First-principles data

With LAK on r2SCAN geometries, we obtain for substitutionally Cl-doped Zn₂SnO₄ (P₄₁₂₂) (3.12% of O sites, 1.5×10²¹ cm⁻³) (neutral dopants in a periodic cell, adjacent to 3 Zn and 1 Sn, pure-host r2SCAN lattice, point group 1 at the site, spin-orbit coupling excluded) (remark: not checked against measurements) an energy shift of the top of the valence band on doping, with the cores of the host atoms lined up of -0.058 eV, an unfolded weight at the valence band edge E_v of 94 %, a VBM weight on Cl of 0.5 %, a change in CBM energy due to doping, with the host atom cores as reference of 0.001 eV, a CBM spectral weight of 98 % and a fraction of the conduction band edge state on chlorine of 1.4 %.
With TASK on r2SCAN+rVV10 geometries, we obtain for Zr-substituted 2H-MoS₂ (P63/mmc, 12.5% of the Mo sublattice, 2.3×10²¹ dopants/cm³) (layered bulk, periodic dopants (q = 0), undoped r2SCAN+rVV10 cell, w/o SOC) (remark: not checked against measurements) an energy shift of the top of the valence band on doping, with the cores of the host atoms lined up of 0.361 eV, an unfolded weight at the valence band edge E_v of 80 %, a VBM weight on Zr of 7.3 %, a change in CBM energy due to doping, with the host atom cores as reference of 0.099 eV, a CBM spectral weight of 84 % and a fraction of the conduction band edge state on zirconium of 0.6 %.
With LAK on r2SCAN+rVV10 geometries, we obtain for 2H-MoS2 (P63/mmc) with Ti on 2% of the Mo sites (3.7×10²⁰ cm⁻³) (bulk layered crystal, periodic array of neutral dopants, at the undoped r2SCAN+rVV10 lattice, no spin-orbit coupling) (remark: not checked against measurements; its carriers just fill a band of the ordered array, and might be free in a random alloy) an energy shift of the top of the valence band on doping, with the cores of the host atoms lined up of 0.106 eV, an unfolded weight at the valence band edge E_v of 86 %, a VBM weight on Ti of 3.9 %, a change in CBM energy due to doping, with the host atom cores as reference of 0.028 eV, a CBM spectral weight of 97 % and a fraction of the conduction band edge state on titanium of 0.2 %.
Calculations on InN (P63mc) with Ge on 2.78% of the In sites (8.9×10²⁰ cm⁻³) (periodic array of neutral dopants, at the undoped r2SCAN lattice, no spin-orbit coupling) with r²SCAN (remark: not checked against measurements) yield an energy shift of the top of the valence band on doping, with the cores of the host atoms lined up of -0.028 eV, an unfolded weight at the valence band edge E_v of 93 % and a VBM weight on Ge of 0.2 %.
With r2SCAN on r2SCAN+rVV10 geometries, we obtain for P3̅m1 HfS₂ with Br at 3.1×10²⁰ cm⁻³ on 1.04% of S sites (layered bulk, periodic dopants (q = 0), undoped r2SCAN+rVV10 cell, w/o SOC) (remark: not checked against measurements) an energy shift of the top of the valence band on doping, with the cores of the host atoms lined up of -0.025 eV, an unfolded weight at the valence band edge E_v of 98 %, a VBM weight on Br of 0.4 %, a change in CBM energy due to doping, with the host atom cores as reference of -0.027 eV, a CBM spectral weight of 83 % and a fraction of the conduction band edge state on bromine of 0.1 %.
Calculations on 4H-SiC (P63mc) with Ti on 6.25% of the Si sites (3.0×10²¹ cm⁻³) (periodic array of neutral dopants, site beside 4 C (quasi-cubic), at the undoped r2SCAN lattice, site symmetry 3m, no spin-orbit coupling) with TASK on r2SCAN geometries (remark: not checked against measurements; another form is close in energy, and other methods may prefer it) yield an energy shift of the top of the valence band on doping, with the cores of the host atoms lined up of -0.144 eV, an unfolded weight at the valence band edge E_v of 86 %, a VBM weight on Ti of 0.9 %, a change in CBM energy due to doping, with the host atom cores as reference of -0.071 eV, a CBM spectral weight of 77 % and a fraction of the conduction band edge state on titanium of 29 %.
With r²SCAN, we obtain for InN (P63mc) with Se on 6.25% of the N sites (2.0×10²¹ cm⁻³) (periodic array of neutral dopants, at the undoped r2SCAN lattice, no spin-orbit coupling) (remark: not checked against measurements) an energy shift of the top of the valence band on doping, with the cores of the host atoms lined up of -0.060 eV, an unfolded weight at the valence band edge E_v of 94 % and a VBM weight on Se of 3.4 %.
With TASK on r2SCAN geometries, we obtain for MgZnO₂ in space group Pmc2₁ doped to 1.3×10²¹ cm⁻³ with Zr on the Mg sublattice (6.25% of sites) (chemically ordered alloy, periodic neutral impurities, r2SCAN lattice of the undoped host, spin-orbit coupling neglected) (remark: not checked against measurements) an energy shift of the top of the valence band on doping, with the cores of the host atoms lined up of -0.074 eV, an unfolded weight at the valence band edge E_v of 89 %, a VBM weight on Zr of 0.1 %, a change in CBM energy due to doping, with the host atom cores as reference of -0.251 eV, a CBM spectral weight of 98 % and a fraction of the conduction band edge state on zirconium of 1.7 %.